Relaxed structures from a DFT study of interstitial He at the perfect screw dislocation in Ge (Fd-3m)

They can include metastable forms and reference structures, such as a clean host or a free molecule. Learned potentials proposed many of the starting structures, and made any amorphous part.

The defect in the dipole's cell (Ge576He), relaxed in r2SCAN:
577
Lattice="21.2816 -19.7002 2.0054 20.7081 19.7002 -2.014 0 0 16.0607" pbc="T T T"
Ge 30.172 10.256 -1
Ge 27.837 9.484 -0.77
Ge 13.869 6.9 -0.659
Ge 13.874 9.358 -0.724
Ge 25.523 6.196 -0.56
Ge 16.19 10.205 -0.583
Ge 23.175 10.287 -0.565
Ge 25.487 13.592 -0.605
Ge 18.555 6.138 -0.488
Ge 20.869 6.983 -0.478
Ge 20.858 9.443 -0.522
Ge 16.188 12.666 -0.549
Ge 23.166 12.749 -0.513
Ge 18.502 13.508 -0.471
Ge 18.588 3.681 -0.343
Ge 18.476 15.967 -0.335
Ge 20.782 16.823 -0.312
Ge 20.716 19.278 -0.055
Ge 14.191 -0.474 0.049
Ge 16.45 0.379 -0.034
Ge 40.811 0.405 0.004
Ge 5.837 0.471 0.085
Ge 30.083 0.569 0.272
Ge 25.755 -3.66 0.409
Ge 14.117 -2.938 0.373
Ge 5.714 2.92 0.373
Ge 36.075 3.622 0.402
Ge 33.76 2.754 0.535
Ge 28.073 -2.809 0.554
Ge 8.047 3.669 0.629
Ge 11.827 -6.294 0.749
Ge 11.837 -3.874 0.669
Ge 8.046 6.148 0.732
Ge 30.463 -6.975 0.87
Ge 31.347 6.987 0.894
Ge 10.361 9.417 1.01
Ge 31.357 9.445 0.96
Ge 9.473 -6.984 1.086
Ge 10.361 6.95 1.091
Ge 32.779 -6.178 1.231
Ge 28.993 6.294 1.225
Ge 12.699 10.187 1.237
Ge 32.778 -3.701 1.337
Ge 28.971 3.876 1.322
Ge 26.676 10.293 1.289
Ge 26.674 12.761 1.35
Ge 7.064 -2.774 1.44
Ge 12.754 2.797 1.404
Ge 15.053 6.104 1.398
Ge 17.363 9.401 1.442
Ge 24.35 9.474 1.425
Ge 15.013 13.482 1.446
Ge 15.073 3.643 1.55
Ge 22.042 6.169 1.538
Ge 17.372 6.942 1.492
Ge 24.357 7.014 1.458
Ge 19.68 10.244 1.485
Ge 19.669 12.702 1.53
Ge 21.982 13.547 1.52
Ge 4.749 -3.64 1.564
Ge 35.107 -2.939 1.587
Ge 26.699 2.923 1.592
Ge 10.755 -0.567 1.674
Ge 19.762 2.858 1.701
Ge 22.067 3.709 1.677
Ge 21.949 16.004 1.664
Ge 34.982 -0.488 1.873
Ge 26.636 0.458 1.908
Ge 17.543 -0.453 2.035
Ge 24.378 -0.397 1.991
Ge 2.29 0.439 1.988
Ge 12.972 0.37 1.964
Ge 19.844 0.404 1.98
Ge 37.301 0.375 1.985
Ge 6.973 -0.34 2.115
Ge 20.04 -16.84 2.275
Ge 22.345 -15.984 2.297
Ge 22.238 -3.698 2.302
Ge 17.597 -2.91 2.277
Ge 24.543 -2.843 2.345
Ge 22.32 -13.526 2.434
Ge 19.956 -7 2.439
Ge 22.27 -6.156 2.448
Ge 15.289 -3.754 2.383
Ge 37.258 2.823 2.358
Ge 4.543 3.74 2.387
Ge 17.657 -12.765 2.478
Ge 24.635 -12.685 2.51
Ge 17.648 -10.303 2.529
Ge 24.634 -10.225 2.544
Ge 19.967 -9.46 2.484
Ge 15.303 -6.21 2.524
Ge 15.336 -13.607 2.572
Ge 26.956 -6.922 2.619
Ge 10.625 -2.891 2.615
Ge 12.986 -9.492 2.739
Ge 26.951 -9.381 2.684
Ge 12.989 -7.042 2.743
Ge 29.312 -3.653 2.69
Ge 32.545 3.642 2.669
Ge 29.294 -6.128 2.812
Ge 9.201 3.006 2.763
Ge 32.544 6.112 2.811
Ge 30.101 0.594 2.92
Ge 9.103 0.596 3.048
Ge 30.173 10.274 3.025
Ge 33.983 -7.06 3.236
Ge 8.299 -6.127 3.166
Ge 30.195 3.002 3.223
Ge 11.55 6.112 3.17
Ge 8.315 -3.653 3.284
Ge 11.553 3.641 3.314
Ge 27.84 7.029 3.296
Ge 13.867 9.393 3.298
Ge 27.842 9.488 3.279
Ge 31.622 -2.894 3.36
Ge 13.875 6.928 3.363
Ge 16.191 10.213 3.433
Ge 23.172 10.279 3.448
Ge 25.483 13.579 3.398
Ge 18.547 6.13 3.524
Ge 25.521 6.204 3.465
Ge 20.863 6.977 3.533
Ge 20.854 9.436 3.49
Ge 16.182 12.672 3.466
Ge 23.164 12.739 3.498
Ge 18.496 13.516 3.546
Ge 36.282 -3.759 3.591
Ge 3.544 -2.837 3.632
Ge 16.264 2.817 3.617
Ge 25.535 3.746 3.594
Ge 38.589 -2.912 3.695
Ge 23.233 2.894 3.708
Ge 18.576 3.67 3.668
Ge 18.47 15.976 3.684
Ge 20.776 16.827 3.708
Ge 38.533 -0.454 3.936
Ge 27.972 -0.342 3.859
Ge 3.378 -0.393 3.985
Ge 21.005 -0.421 4.02
Ge 16.311 0.371 3.988
Ge 23.288 0.439 3.987
Ge 33.966 0.371 4.012
Ge 40.835 0.402 3.99
Ge 20.693 19.28 3.989
Ge 13.991 -0.49 4.099
Ge 5.636 0.459 4.067
Ge 23.521 -16.808 4.276
Ge 18.863 -16.028 4.32
Ge 18.765 -3.731 4.302
Ge 21.071 -2.877 4.277
Ge 31.751 -0.569 4.299
Ge 18.791 -6.189 4.44
Ge 25.744 -3.641 4.42
Ge 14.114 -2.938 4.388
Ge 5.712 2.922 4.39
Ge 36.066 3.645 4.431
Ge 18.833 -13.567 4.464
Ge 25.807 -13.503 4.52
Ge 21.15 -12.721 4.452
Ge 21.141 -10.26 4.494
Ge 23.461 -9.417 4.536
Ge 16.476 -7.029 4.518
Ge 23.454 -6.955 4.482
Ge 28.06 -2.778 4.536
Ge 14.165 -12.786 4.628
Ge 16.48 -9.488 4.553
Ge 25.774 -6.109 4.579
Ge 11.78 -3.686 4.645
Ge 33.747 2.8 4.579
Ge 28.129 -12.688 4.694
Ge 14.164 -10.33 4.695
Ge 28.13 -10.231 4.708
Ge 7.991 3.858 4.685
Ge 11.781 -6.164 4.751
Ge 8.001 6.278 4.763
Ge 30.467 -6.988 4.89
Ge 31.355 6.953 4.888
Ge 30.459 -9.449 4.964
Ge 10.365 9.425 5.025
Ge 31.355 9.42 4.965
Ge 9.465 -6.961 5.115
Ge 10.357 6.965 5.099
Ge 32.822 -6.301 5.227
Ge 29.04 6.152 5.247
Ge 32.832 -3.88 5.304
Ge 12.695 10.204 5.28
Ge 26.656 10.32 5.305
Ge 7.074 -2.816 5.421
Ge 29.041 3.672 5.35
Ge 15.052 6.088 5.411
Ge 24.342 9.474 5.442
Ge 26.656 12.775 5.37
Ge 12.765 2.759 5.452
Ge 17.371 6.936 5.508
Ge 24.346 7.015 5.476
Ge 17.364 9.398 5.455
Ge 19.682 10.242 5.498
Ge 19.673 12.703 5.541
Ge 15.016 13.483 5.47
Ge 21.989 13.55 5.532
Ge 4.755 -3.66 5.565
Ge 35.11 -2.94 5.6
Ge 26.708 2.921 5.604
Ge 15.081 3.621 5.569
Ge 22.033 6.173 5.552
Ge 9.072 0.55 5.689
Ge 19.752 2.858 5.712
Ge 22.056 3.714 5.688
Ge 21.96 16.011 5.675
Ge 35.184 -0.477 5.925
Ge 26.831 0.471 5.887
Ge 17.536 -0.457 6
Ge 6.856 -0.388 5.98
Ge 24.512 -0.39 5.999
Ge 19.819 0.403 5.968
Ge 37.442 0.375 6.008
Ge 12.855 0.325 6.128
Ge 2.286 0.436 6.056
Ge 20.046 -16.844 6.286
Ge 22.352 -15.995 6.308
Ge 22.247 -3.689 6.321
Ge 17.588 -2.911 6.283
Ge 22.327 -13.535 6.447
Ge 15.283 -3.76 6.401
Ge 24.559 -2.836 6.371
Ge 37.276 2.82 6.363
Ge 4.54 3.739 6.4
Ge 17.657 -12.755 6.497
Ge 24.641 -12.692 6.525
Ge 17.651 -10.295 6.547
Ge 19.969 -9.454 6.503
Ge 19.961 -6.994 6.458
Ge 15.301 -6.218 6.53
Ge 22.277 -6.149 6.466
Ge 15.339 -13.594 6.599
Ge 24.633 -10.234 6.558
Ge 26.95 -6.953 6.626
Ge 9.202 2.873 6.63
Ge 12.978 -9.496 6.722
Ge 26.959 -9.419 6.692
Ge 12.979 -7.035 6.707
Ge 29.27 -3.664 6.673
Ge 32.507 3.639 6.716
Ge 29.274 -6.136 6.82
Ge 10.627 -3.02 6.779
Ge 32.523 6.114 6.835
Ge 31.719 -0.617 6.94
Ge 30.172 10.254 7.03
Ge 10.726 -0.611 7.063
Ge 8.277 -6.122 7.192
Ge 31.622 -3.029 7.224
Ge 11.53 6.107 7.177
Ge 33.979 -7.04 7.297
Ge 8.275 -3.654 7.334
Ge 11.512 3.634 7.298
Ge 27.834 7.032 7.254
Ge 13.873 9.358 7.305
Ge 27.837 9.483 7.26
Ge 30.196 2.876 7.376
Ge 13.868 6.901 7.371
Ge 16.189 10.205 7.447
Ge 25.486 13.593 7.426
Ge 18.555 6.138 7.543
Ge 25.521 6.196 7.47
Ge 20.857 9.443 7.509
Ge 23.174 10.288 7.466
Ge 16.187 12.666 7.481
Ge 23.166 12.749 7.518
Ge 36.279 -3.759 7.603
Ge 3.565 -2.84 7.638
Ge 16.282 2.825 7.644
Ge 25.531 3.739 7.607
Ge 20.868 6.984 7.554
Ge 18.502 13.508 7.559
Ge 38.583 -2.911 7.721
Ge 23.225 2.892 7.712
Ge 18.588 3.68 7.688
Ge 18.476 15.966 7.696
Ge 20.781 16.822 7.719
Ge 33.846 0.323 7.877
Ge 38.53 -0.457 8.004
Ge 3.518 -0.392 8.008
Ge 20.981 -0.422 8.008
Ge 27.846 -0.391 8.021
Ge 16.449 0.379 7.997
Ge 23.282 0.435 7.953
Ge 40.812 0.404 8.034
Ge 20.717 19.278 7.975
Ge 14.191 -0.475 8.079
Ge 5.837 0.472 8.115
Ge 23.515 -16.806 8.303
Ge 18.872 -16.022 8.329
Ge 18.757 -3.727 8.314
Ge 21.063 -2.876 8.289
Ge 30.062 0.546 8.305
Ge 25.75 -3.666 8.439
Ge 14.116 -2.938 8.404
Ge 5.714 2.92 8.404
Ge 36.07 3.624 8.432
Ge 18.839 -13.564 8.475
Ge 25.809 -13.503 8.545
Ge 21.153 -12.721 8.463
Ge 21.143 -10.263 8.507
Ge 23.46 -9.421 8.549
Ge 16.466 -7.03 8.535
Ge 23.451 -6.962 8.498
Ge 18.782 -6.186 8.454
Ge 14.147 -12.775 8.648
Ge 16.473 -9.489 8.57
Ge 25.772 -6.128 8.592
Ge 28.068 -2.82 8.582
Ge 33.755 2.757 8.562
Ge 14.145 -10.306 8.709
Ge 11.836 -3.875 8.699
Ge 8.047 3.669 8.659
Ge 28.123 -12.668 8.762
Ge 28.126 -10.214 8.754
Ge 11.826 -6.295 8.779
Ge 8.046 6.148 8.762
Ge 30.462 -6.976 8.898
Ge 31.35 6.972 8.915
Ge 30.463 -9.443 8.98
Ge 10.36 9.416 9.04
Ge 31.358 9.434 8.986
Ge 9.472 -6.985 9.117
Ge 10.361 6.95 9.121
Ge 28.996 6.281 9.248
Ge 32.781 -6.183 9.253
Ge 32.786 -3.709 9.346
Ge 28.977 3.861 9.313
Ge 12.698 10.187 9.266
Ge 26.676 10.293 9.318
Ge 12.754 2.798 9.435
Ge 15.052 6.105 9.428
Ge 26.674 12.761 9.38
Ge 7.063 -2.773 9.471
Ge 17.372 6.942 9.523
Ge 24.357 7.013 9.489
Ge 17.363 9.401 9.472
Ge 24.35 9.473 9.455
Ge 19.679 10.244 9.516
Ge 15.013 13.481 9.476
Ge 4.748 -3.639 9.595
Ge 35.109 -2.937 9.617
Ge 26.702 2.92 9.615
Ge 15.072 3.644 9.581
Ge 22.042 6.169 9.569
Ge 19.668 12.702 9.561
Ge 21.981 13.547 9.551
Ge 10.755 -0.567 9.704
Ge 19.762 2.857 9.732
Ge 22.068 3.708 9.708
Ge 21.948 16.004 9.695
Ge 34.981 -0.487 9.909
Ge 26.633 0.456 9.938
Ge 24.375 -0.399 10.022
Ge 2.29 0.439 10.019
Ge 12.972 0.37 9.994
Ge 19.844 0.403 10.012
Ge 37.301 0.374 10.015
Ge 17.543 -0.454 10.066
Ge 6.973 -0.339 10.146
Ge 20.039 -16.84 10.305
Ge 22.345 -15.985 10.327
Ge 22.237 -3.7 10.332
Ge 17.596 -2.911 10.308
Ge 15.288 -3.755 10.413
Ge 24.543 -2.845 10.376
Ge 37.257 2.824 10.385
Ge 4.543 3.739 10.418
Ge 22.32 -13.527 10.464
Ge 17.655 -12.766 10.508
Ge 24.634 -12.687 10.54
Ge 19.965 -9.461 10.514
Ge 19.955 -7.001 10.469
Ge 22.269 -6.157 10.479
Ge 15.334 -13.607 10.602
Ge 17.647 -10.304 10.56
Ge 24.632 -10.227 10.574
Ge 26.953 -6.928 10.649
Ge 15.301 -6.212 10.554
Ge 10.625 -2.892 10.645
Ge 26.949 -9.385 10.715
Ge 29.305 -3.666 10.718
Ge 32.539 3.638 10.702
Ge 12.985 -9.496 10.768
Ge 12.989 -7.045 10.773
Ge 29.291 -6.137 10.842
Ge 9.201 3.006 10.794
Ge 32.542 6.109 10.841
Ge 30.109 0.571 10.931
Ge 9.103 0.597 11.078
Ge 30.175 10.27 11.051
Ge 8.299 -6.128 11.195
Ge 30.178 2.997 11.226
Ge 11.55 6.112 11.2
Ge 33.983 -7.06 11.264
Ge 8.315 -3.653 11.314
Ge 11.553 3.641 11.345
Ge 27.844 7.025 11.319
Ge 13.866 9.395 11.329
Ge 27.844 9.484 11.305
Ge 31.627 -2.944 11.372
Ge 13.874 6.93 11.394
Ge 25.483 13.579 11.428
Ge 25.524 6.202 11.494
Ge 20.854 9.436 11.52
Ge 16.19 10.213 11.463
Ge 23.172 10.279 11.478
Ge 16.181 12.672 11.497
Ge 23.164 12.739 11.529
Ge 36.28 -3.76 11.621
Ge 16.265 2.817 11.647
Ge 25.544 3.744 11.622
Ge 18.548 6.13 11.555
Ge 20.864 6.976 11.564
Ge 18.495 13.516 11.576
Ge 38.587 -2.913 11.725
Ge 3.543 -2.836 11.664
Ge 23.239 2.894 11.738
Ge 18.577 3.67 11.699
Ge 18.469 15.976 11.715
Ge 20.774 16.827 11.739
Ge 27.977 -0.346 11.884
Ge 38.533 -0.454 11.966
Ge 3.378 -0.393 12.016
Ge 16.311 0.371 12.018
Ge 23.291 0.439 12.019
Ge 33.958 0.377 12.045
Ge 40.835 0.402 12.02
Ge 20.693 19.281 12.019
Ge 13.992 -0.49 12.129
Ge 21.008 -0.421 12.051
Ge 5.636 0.459 12.098
Ge 23.521 -16.808 12.307
Ge 18.862 -16.028 12.349
Ge 18.766 -3.731 12.333
Ge 21.072 -2.876 12.308
Ge 31.764 -0.643 12.288
Ge 25.746 -3.643 12.45
Ge 14.114 -2.938 12.418
Ge 5.712 2.922 12.421
Ge 18.832 -13.567 12.493
Ge 21.149 -12.721 12.482
Ge 21.141 -10.26 12.524
Ge 16.476 -7.029 12.549
Ge 23.453 -6.956 12.513
Ge 18.791 -6.189 12.47
Ge 36.073 3.65 12.459
Ge 25.807 -13.504 12.551
Ge 16.479 -9.489 12.584
Ge 23.46 -9.418 12.566
Ge 25.773 -6.111 12.609
Ge 28.063 -2.781 12.567
Ge 33.756 2.821 12.619
Ge 14.163 -12.787 12.659
Ge 28.128 -12.69 12.725
Ge 14.164 -10.331 12.725
Ge 28.129 -10.233 12.739
Ge 11.78 -3.686 12.675
Ge 7.991 3.858 12.716
Ge 11.782 -6.165 12.78
Ge 8.001 6.278 12.793
Ge 30.466 -6.991 12.921
Ge 31.356 6.958 12.919
Ge 30.458 -9.452 12.995
Ge 31.356 9.424 12.994
Ge 9.466 -6.964 13.142
Ge 10.357 6.965 13.13
Ge 10.365 9.425 13.057
Ge 32.824 -6.311 13.26
Ge 32.831 -3.893 13.34
Ge 29.04 6.159 13.276
Ge 12.695 10.205 13.313
Ge 26.659 10.317 13.332
He 31.231 1.669 13.378
Ge 29.045 3.686 13.383
Ge 15.051 6.089 13.441
Ge 26.657 12.773 13.399
Ge 7.074 -2.816 13.451
Ge 12.765 2.759 13.482
Ge 17.371 6.936 13.539
Ge 24.349 7.013 13.505
Ge 17.364 9.398 13.486
Ge 24.344 9.473 13.471
Ge 19.682 10.242 13.529
Ge 15.015 13.483 13.501
Ge 4.755 -3.661 13.595
Ge 35.107 -2.942 13.63
Ge 26.716 2.924 13.636
Ge 15.082 3.622 13.599
Ge 22.035 6.172 13.582
Ge 19.673 12.703 13.571
Ge 21.989 13.55 13.562
Ge 9.072 0.55 13.719
Ge 19.755 2.859 13.742
Ge 22.06 3.714 13.718
Ge 21.96 16.011 13.705
Ge 26.843 0.474 13.916
Ge 17.538 -0.456 14.031
Ge 35.182 -0.477 13.953
Ge 6.856 -0.388 14.01
Ge 24.521 -0.387 14.03
Ge 19.821 0.403 13.999
Ge 37.44 0.375 14.037
Ge 2.286 0.436 14.087
Ge 12.855 0.325 14.158
Ge 20.046 -16.844 14.315
Ge 22.351 -15.995 14.338
Ge 17.589 -2.911 14.313
Ge 15.284 -3.759 14.431
Ge 22.251 -3.687 14.351
Ge 24.563 -2.834 14.401
Ge 37.278 2.82 14.392
Ge 4.54 3.739 14.431
Ge 22.326 -13.535 14.477
Ge 17.659 -12.752 14.527
Ge 19.97 -9.452 14.533
Ge 19.962 -6.993 14.489
Ge 22.278 -6.147 14.496
Ge 15.34 -13.589 14.629
Ge 24.641 -12.693 14.555
Ge 17.652 -10.292 14.577
Ge 24.632 -10.234 14.589
Ge 15.302 -6.217 14.56
Ge 26.957 -9.421 14.723
Ge 12.98 -7.033 14.736
Ge 26.948 -6.955 14.657
Ge 29.265 -3.671 14.706
Ge 9.202 2.873 14.66
Ge 12.979 -9.493 14.752
Ge 10.627 -3.02 14.808
Ge 32.524 3.694 14.776
Ge 29.271 -6.14 14.851
Ge 32.53 6.154 14.877
Ge 31.716 -0.655 14.966
Ge 10.726 -0.611 15.093
Ge 8.278 -6.124 15.221
Ge 11.53 6.106 15.208
Ge 33.978 -7.039 15.334
Ge 31.617 -3.053 15.268
Ge 11.513 3.633 15.328
Ge 27.834 7.034 15.285
Ge 8.276 -3.655 15.363
Ge 30.194 2.933 15.447
Ge 36.277 -3.76 15.634
Ge 25.536 3.739 15.638
Ge 3.565 -2.84 15.668
Ge 16.283 2.825 15.674
Ge 23.229 2.893 15.744
Ge 38.581 -2.91 15.751
Ge 33.837 0.315 15.901
Ge 38.529 -0.456 16.034
Ge 3.518 -0.392 16.038
Ge 20.985 -0.42 16.038
Ge 23.286 0.436 15.982
Ge 27.865 -0.377 16.054
Ge 23.514 -16.806 16.333
Ge 18.759 -3.724 16.344
Ge 21.065 -2.874 16.319
Ge 18.873 -16.021 16.36
Ge 18.84 -13.563 16.505
Ge 21.154 -12.72 16.493
Ge 21.144 -10.261 16.538
Ge 23.454 -6.959 16.529
Ge 18.784 -6.183 16.484
Ge 25.809 -13.502 16.575
Ge 16.478 -9.483 16.601
Ge 23.461 -9.419 16.58
Ge 16.469 -7.025 16.566
Ge 25.774 -6.123 16.622
Ge 14.157 -12.76 16.68
Ge 14.151 -10.295 16.739
Ge 28.123 -12.667 16.792
Ge 28.126 -10.214 16.785
Ge 30.463 -9.442 17.011
